Computed values

InGaZnO₄ with an amorphous structure, O atom (neighbours Ga at 1.85 Å (which has 4 O), In at 2.21 Å (5 O), In at 2.28 Å (5 O), Zn at 2.40 Å (5 O); 3.46 Å from the defect) at an O vacancy holding two H (charge +1; as one H on metal and a hydroxyl; the missing O was bonded to 1 In and 2 Ga; nearest metals Ga at 2.0 Å, Ga at 2.2 Å, In at 2.3 Å, Zn at 2.9 Å and Zn at 3.0 Å) by DFT-r2SCAN (remark: a learned potential made the glass; it may ionize in a larger cell; this form is never the stable one in HSE06) -> N_s↑ − N_s↓ in the atom's PAW sphere 0.008 electrons, p-projected spin density integrated over the atomic PAW sphere 0.027 electrons